According to TASK, a-ZrO2/a-SiO2 interface with a nearby oxygen vacancy (site in the amorphous ZrO2 film, 1.3 Å off interface 2, CN = 3 (Zr)) (remark: one site in one model; shallow levels aren't counted; the defect moves or rebonds away from this site; a nearby site is lower; a lower state of another sort isn't counted; a lower structure may be missing) has an energetically favored charge state with the Fermi level at the top of the valence band of amorphous ZrO2 of 2 e and an equilibrium charge state at EF = EC in a-ZrO2 of 0.00 e.
According to r²SCAN, H interstitial near the amorphous ZrO2/amorphous Al2O3 interface (1.6 Å from interface 2 in a-ZrO2, bonded to 1 O for q = +1 and to 2 Zr for q = -1) (remark: one site in one model; shallow levels aren't counted; its depth differs with its charge) has an energetically favored charge state with the Fermi level at the top of the valence band of amorphous ZrO2 of 1 e and an equilibrium charge state at EF = EC in a-ZrO2 of -1 e.